We ran PBEsol on ZnLiAl (P4mm) and found that its density of states within about 0.2 eV of the Fermi level is 0.355 states/eV per atom and its mean Fermi velocity is 9.133 10⁵ m/s.
We ran PET-OMat-S (machine-learned potential) on CoNi4Pd5 (P-6m2) and found that its shear modulus (Hill average) is 58.00 GPa, its Young's modulus (Hill average) is 156.9 GPa, its elastic constant C11 is 262.4 GPa, its elastic constant C12 is 139.9 GPa, its elastic constant C13 is 126.2 GPa and its elastic constant C33 is 287.1 GPa.